Calculated properties

PBEsol gives MgLu3O (#221) an incompressibility of 81 GPa. SevenNet-0 (machine-learned potential) gives B3GaSb4 (#156) a cell volume per atom of 20.5 Å³/atom. r2SCAN+rVV10 predicts that Ge3S5Se (#8) (+3% biaxial strain in the (001) plane) has a lattice parameter along the a axis of 13.72 Å, a b of 3.549 Å, a lattice parameter c of 8.278 Å, a volumetric mass density of 3.985 g/cm^3, a mean nearest-neighbour (NN) spacing of 2.384 Å and a shortest Se–X distance (X in the first shell) of 2.499 Å. HSE06 gives AgHg2InSe2S2 (#42) a mixing energy relative to AgHg2InS4 and AgHg2InSe4 in the I-42m structure of 4.599 meV atom⁻¹.